DFT results

InGaZnO₄ (amorphous, bare surface), surface Zn atom (bonded to 3 O, and to O of the adsorbate; 1.6 Å below the adsorbate-free surface's top heavy atom) beside reacted hexafluoroacetylacetone (enol) (split into C5HF6O2 (on In and Zn) and H (on O)), 0.86 nm⁻² coverage / r2SCAN+rVV10 (remark: one small patch, and a learned potential made the glass; other products may be lower) / smallest bond length d(Zn–O) 1.92 Å / largest bonded Zn–O distance 2.03 Å / zinc–oxygen bond distance to the adsorbate 1.99 Å